Within phonons alone in PBEsol, at 300 K, tetragonal Hf₄Si₃AsTe₄ (space group P4̄2m, no. 111) is found to have an electron λ_mfp(300 K) of 16.6 nm.